Calculated properties

[GGA-PBEsol] monoclinic zirconium niobium oxide (ZrNb3O8) in Cm: electronic DOS in a window of about ±0.4 eV centered on the Fermi energy = 0.408 states/eV per atom
[PET-MAD-S 1.6 (machine-learned potential)] InGaAlP3 in Cm, -1% uniaxial strain along [010]: volume per atom = 21.9 Å^3/atom